Simulation summary

crystal & space group & method & result \\
\hline
ScTi$_{2}$SnN & P4/mmm, #123 & r2SCAN & plasma frequency 2.23 eV; rms Fermi velocity 1.94 ×10⁵ m/s; resistivity times mean free path 21.0 ×10⁻¹⁶ Ω m²; lowest plasma frequency 2.13 eV; highest plasma frequency 2.28 eV; resistivity times mean free path along best axis 19.8 ×10⁻¹⁶ Ω m² \\
NbV3Ga2C2 & P3m1 & r2SCAN & bulk modulus 186 GPa \\